crystal, symmetry, case, theory, remark, result
HfO2, Pca21, "In on Hf's site, in its lowest form at each charge", HSE06, not checked against measurements, "relaxation volume for q = -1, EF at the VBM 3.8 Å^3; relaxation volume ΔV_rel of the -1 charge state, Fermi energy at the conduction band edge 2.4 Å^3; biaxial strain coefficient of the formation energy ((001) plane, tensile strain positive) in charge state -1, Fermi energy at the valence-band maximum -61 meV/%; dE_f/dε (uniaxial stress ∥ [100], tensile ε > 0, q = -1, EF = E_VBM) -2 meV/%"
SiI₄* dissociation to SiI₃* + I* on the NiSi(111) surface exposing both Ni and Si, -, -, optB88-vdW//rev-vdW-DF2, the same calculation in rev-vdW-DF2 missed its lab check; the saddle is mainly another motion than the bond's breaking, transition-state energy relative to the adsorbed reactant 0.03 eV; ETS − E(gas-phase reactant) -0.88 eV
Ir, Fm-3m, "unsupported Ø 0.57 nm nanowire with [111] axial orientation, made, temperature 300 K, axial current flow, 12 atoms in the 1D unit cell", r2SCAN, "not checked against measurements; magnetic here, unlike the bulk, perhaps spuriously; functionals differ widely on its moments", ballistic conductance for a Fermi level shift of -0.2 eV 1.03 G₀; ballistic conductance for a Fermi level shift of -0.1 eV 1.23 G₀; ballistic conductance for a Fermi level shift of +0.1 eV 3.02 G₀; ballistic conductance for a Fermi level shift of +0.2 eV 2.97 G₀
diamond cubic Si, Fd-3m, "substitutional Al atom adjacent to a substitutional N atom (Al(Si)–N(Si)), q = -1, S = 1/2, approximate Cs symmetry", r2SCAN on HSE06 geometries, -, spin population summed over all Al atoms 0.01 electrons; spin population summed over all N atoms 0.08 electrons; spin population summed over all Si atoms 0.91 electrons
electron-induced dipolar dissociation of gaseous VBr₃ into Br⁻ and VBr₂⁺, -, -, r2SCAN-D4//ωB97X-D3(BJ), not checked against measurements, thermochemical threshold Eth(0 K) 8.40 eV
O on Bi's site in free-standing monolayer BiOCl, -, -, HSE06, such values missed their lab check, acceptor ionization energy (-/0) 0.80 eV; Ec − ε(-/0) 2.97 eV; (0/-1) charge transition level relative to the vacuum level -7.38 eV; ε(2-/-) − Ev 2.39 eV; Ec − ε(2-/-) 1.38 eV; (-1/-2) charge transition level relative to the vacuum level -5.79 eV
the transition state of the gas-phase ligand exchange Ir(acac)(CO)2 + SiH2Cl2 → IrCl(CO)2 + SiH2ClOC(CH3)(CHC(CH3)(O)), -, "singlet path, step 1 of 2; acac: acetylacetonate", ωB97X-D3(BJ), -, modulus of the imaginary frequency ω‡ 40 1/cm; total Hirshfeld charge of the reactant 1 fragment 0.11 e
amorphous InGaZnO₄ (a-InGaZnO₄), -, "O atom (bonded to 1 In, 1 Ga and 1 Zn; 3.99 Å from the defect) at an O vacancy holding two H (charge 0; as two H on metals; the missing O was bonded to 2 In, 1 Ga and 1 Zn; nearest metals In at 2.1 Å, Zn at 2.2 Å, Ga at 2.3 Å, In at 2.6 Å and Zn at 3.0 Å)", r2SCAN, such values missed their lab check; a learned potential made the glass, ¹⁷O quadrupolar coupling constant C_Q 4.30 MHz; asymmetry ηQ of the quadrupole coupling tensor 0.76
gas-phase dissociative electron attachment e⁻ + HfCp2(OMe) → HfCp2⁻ + OCH3, -, -, PBE0-D3(BJ)//ωB97X-D3(BJ), not checked against measurements, thermochemical threshold Eth(0 K) 4.52 eV
bare TiN(100), -, "reaction [C5H4N]* + MoCl5 → Cl* + [C5H4N]MoCl4* at a full inhibitor layer of pyridine (bound by pyridine → C5H4N* + ½ H2; 4.5 per nm²), less one molecule per cell,, 1.78 nm² cell, gas at 10 Pa", transition-state theory on optB88-vdW//r2SCAN+rVV10, "not checked against measurements; in the adsorbed product the ligand only bridges to the surface; other bonds change too; the product can fall back, so it assumes a further step that takes 1 s; with estimated vibrations", "log10 of the net turnover frequency in s⁻¹ at 250 °C, neglecting competing reactions -10.7; log10 of the net turnover frequency in s⁻¹ at 400 °C, neglecting competing reactions -8.3; log10 of the net turnover frequency in s⁻¹ at 550 °C, neglecting competing reactions -6.8"
"InP (001) (clean, 2x4 mixed-dimer reconstruction)", -, "neutral Ga atom on In's site, lateral cell area of 2.77 nm²", rev-vdW-DF2//r2SCAN+rVV10, r2SCAN+rVV10 missed its lab check, "total-energy difference E_surface layer − E_6th layer 0.33 eV; segregation energy from the sixth atomic layer to the second atomic layer (a fourfold site next to one cation) (negative if favourable) 0.14 eV; segregation energy from the sixth atomic layer to the second atomic layer (a fourfold site next to two cations) (negative if favourable) 0.24 eV; segregation energy from the sixth atomic layer to the second atomic layer (a threefold site next to one cation) (negative if favourable) 0.18 eV; E_seg, 6th → 4th layer (negative if favorable) -0.05 eV"
Mg in place of one Si atom in the top plane of the Si-terminated tetragonal WSi2(112) surface, -, -, rev-vdW-DF2, this method missed its lab check on pure metals, "substitution energy E_sub (Mg on the Si site, elemental solid reference states) -0.46 eV; energy of segregation from the corresponding site 4.4 Å deep to this site (negative if favorable) -1.88 eV"
"rearranged form of bare C54-TiSi2(001), after adsorbing 15.3 Cl per nm²", -, A = 1.57 nm² per surface cell, r2SCAN+rVV10, "a rebuilt layer, which a real surface needn't reach", work function 5.69 eV; work function change relative to the unmodified surface 1.19 eV
α-Si₃N₄, -, "Cr-on-Si substitution (Cr(Si)), 6c Wyckoff site, 4-fold coordinated by nitrogen at 1.74 Å on average, optimal growth conditions for incorporation, chromium and silicon chemical potentials of -0.72 and -1.6 eV relative to the pure elements", r2SCAN with HSE06 band edges, not checked against measurements, formation energy at the VBM for charge state +2 0.68 eV; formation energy at the VBM for charge state +1 0.77 eV; formation energy at the VBM for charge state 0 1.66 eV; formation energy at the VBM for charge state -1 5.05 eV; defect formation energy E^f for a mid-gap Fermi level 1.66 eV
wurtzite ZnO, P63mc, "Hf migration by the interstitial mechanism, path: the lowest for long-range travel within one plane, charge +4", r2SCAN, not checked against measurements, "lowest eigenvalue of the saddle-point elastic dipole tensor relative to the orientation-averaged ground state (positive for lattice expansion) -5.9 eV; intermediate principal component of the activation elastic dipole, saddle point minus orientation-averaged ground state (positive if it expands the crystal) -1.3 eV; highest principal value of the activation elastic dipole tensor (saddle point minus orientation-averaged ground state, positive for expansion) 5.7 eV"
"AlMe2Cl adsorbed on fluorinated β-Ga2O3(010), with 2.9 terminal F and 8.7 bridging F per nm²", -, "coverage 0.73 per nm², intact", rev-vdW-DF2//r2SCAN+rVV10, "not checked against measurements; the surface is metastable, as it has a lower form; at best metastable, as a reacted form is lower in r2SCAN+rVV10", ΔE_ads relative to ½ [Al(CH3)2Cl]2(g) -1.39 eV
an adlayer of NH2 on Cu(111), -, 0.9 nm² cell, optB88-vdW//rev-vdW-DF2, -, "mean reaction energy per adsorbate for forming the adlayer from NH₃(g) and H₂(g), at 1.1 nm⁻² 0.05 eV; mean reaction energy per adsorbate for forming the adlayer from NH₃(g) and H₂(g), at 4.4 nm⁻² 0.03 eV; mean reaction energy per adsorbate for forming the adlayer from NH₃(g) and H₂(g), at 6.7 nm⁻² 0.06 eV; mean reaction energy per adsorbate for forming the adlayer from NH₃(g) and H₂(g), at 8.9 nm⁻² 0.04 eV; mean reaction energy per adsorbate for forming the adlayer from NH₃(g) and H₂(g), at 11.1 nm⁻² 0.34 eV; mean reaction energy per adsorbate for forming the adlayer from NH₃(g) and H₂(g), at 13.3 nm⁻² 0.51 eV"
EI fragmentation pathway YF + e⁻ → Y⁺ + F + 2e⁻ (gas phase), -, -, ωB97M-V//ωB97X-D3(BJ), not checked against measurements; a ground state's spin is unsure; spin-contaminated, thermochemical threshold Eth(0 K) 13.03 eV
non-crystalline Si₂N₂O, -, "reaction Si-N + HBr → Si-Br + H-N of one molecule with one Si-N bond, avg. over 3 typical bond sites", r2SCAN+rVV10, this method missed its lab check on reaction energies; a learned potential made the glass; many such bonds gave no path; at some sites the attacked bond doesn't fully break, energy of the product minus that of the free molecule plus the empty glass 1.88 eV
bare RuAl(110), -, "surface Ru atom (bonded to H, 6 Al and 4 Ru; level with the adsorbate-free surface's top heavy atom) beside reacted dicobalt hexacarbonyl tert-butylacetylene (split into C10H9Co2O4 (on Al and Ru), 2 × CO (on Ru) and H (on Ru)), coverage 1.00 per nm²", PBEsol ΔSCF on r2SCAN+rVV10 geometries, "its lab check passed, but had no case like this; other products may be lower", Ru 3d5/2 BE shift from the substrate signal -0.10 eV
a-SiO₂ with 4.1 surface OH sites per nm², -, "band of the Si-O stretch of OH bonded to Si (mixed with the motion of the slab's own bonds; one mode per cell) at the reacting site before the step O-H* + SiMe3(OEt) → O-SiMe3* + EtOH, A_cell = 1.5 nm²", r2SCAN+rVV10, "one small patch, and a learned potential made the glass; less sure, as it couples to atoms that were held", proportion of the band due to the named motion 60 %
the gas-phase dissociative ionization e⁻ + SbI2 → SbI⁺ + I + 2 e⁻, -, -, B2GP-PLYP-D3(BJ)//ωB97X-D3(BJ), not checked against measurements, thermochemical threshold Eth(0 K) 9.99 eV
one Au atom on free-standing monolayer h-BN with a four-atom hole (one N and its three neighbours) whose 6 rim atoms each carry one H, -, -, HSE06+rVV10 on r2SCAN+rVV10 geometries, the same calculation in r2SCAN+rVV10 missed its lab check, "binding energy at the most stable site, relative to the free atom (positive = bound) 0.40 eV; energy of the transition state for crossing the sheet, with the free atom as zero 0.84 eV; energy of the lowest-energy site referenced to the adatom on the pristine sheet -0.08 eV; energy change from an adatom on the pristine sheet to the transition state for crossing the sheet 1.17 eV"
unmodified molybdenum (110), -, "ordered monolayer of the phosphonic acid C2H7O3P (R-PO(OH)2 → RPO3H* + ½ H2, R = ethyl), coverage 4.77 molecules nm⁻², 1 per surface cell", optB88-vdW on rev-vdW-DF2 geometries, not checked against measurements, monolayer formation energy per molecule from the uncoated substrate and the vapor (negative values favorable) -3.11 eV